Calculated properties

compound, space group, method, result
Ca2Ag4ZnGa3, P-4m2, r2SCAN, orbital-resolved DOS at E_F for Ca 3d (eV⁻¹ per Ca atom) 0.53; orbital-resolved DOS at E_F for Ag 4d (eV⁻¹ per Ag atom) 0.073; orbital-resolved DOS at E_F for Zn 3d (eV⁻¹ per Zn atom) 0.008; orbital-resolved DOS at E_F for Ga 4s (eV⁻¹ per Ga atom) 0.052; orbital-resolved DOS at E_F for Ga 4p (eV⁻¹ per Ga atom) 0.79
Sc3TiCu2, P4mm, r2SCAN, orbital-resolved DOS at E_F for Sc 3d (eV⁻¹ per Sc atom) 0.89; orbital-resolved DOS at E_F for Ti 3d (eV⁻¹ per Ti atom) 0.81; orbital-resolved DOS at E_F for Cu 3d (eV⁻¹ per Cu atom) 0.11
orthorhombic VUN2, Pnma, r2SCAN, orbital-resolved DOS at E_F for U 6d (eV⁻¹ per U atom) 0.099; orbital-resolved DOS at E_F for U 5f (eV⁻¹ per U atom) 0.88; orbital-resolved DOS at E_F for V 3d (eV⁻¹ per V atom) 0.38; orbital-resolved DOS at E_F for N 2p (eV⁻¹ per N atom) 0.029
SrAg2In5, Immm, r2SCAN, orbital-resolved DOS at E_F for Sr 4d (eV⁻¹ per Sr atom) 0.27; orbital-resolved DOS at E_F for Ag 4d (eV⁻¹ per Ag atom) 0.048; orbital-resolved DOS at E_F for In 5s (eV⁻¹ per In atom) 0.097; orbital-resolved DOS at E_F for In 5p (eV⁻¹ per In atom) 0.29
tetragonal Al3Pt12W, P4/mmm, r2SCAN, orbital-resolved DOS at E_F for W 5d (eV⁻¹ per W atom) 1.17; orbital-resolved DOS at E_F for Pt 5d (eV⁻¹ per Pt atom) 0.50; orbital-resolved DOS at E_F for Al 3p (eV⁻¹ per Al atom) 0.087
orthorhombic Al6NiFe5, Cmmm, r2SCAN, orbital-resolved DOS at E_F for Fe 3d (eV⁻¹ per Fe atom) 0.71; orbital-resolved DOS at E_F for Ni 3d (eV⁻¹ per Ni atom) 0.25; orbital-resolved DOS at E_F for Al 3p (eV⁻¹ per Al atom) 0.13
La2PdP2, P63/mmc, r2SCAN, orbital-resolved DOS at E_F for La 5d (eV⁻¹ per La atom) 0.35; orbital-resolved DOS at E_F for La 4f (eV⁻¹ per La atom) 0.025; orbital-resolved DOS at E_F for Pd 4d (eV⁻¹ per Pd atom) 0.12; orbital-resolved DOS at E_F for P 3p (eV⁻¹ per P atom) 0.085
Nb10Ge7, P-3m1, r2SCAN, orbital-resolved DOS at E_F for Nb 4d (eV⁻¹ per Nb atom) 0.65; orbital-resolved DOS at E_F for Ge 4s (eV⁻¹ per Ge atom) 0.007; orbital-resolved DOS at E_F for Ge 4p (eV⁻¹ per Ge atom) 0.081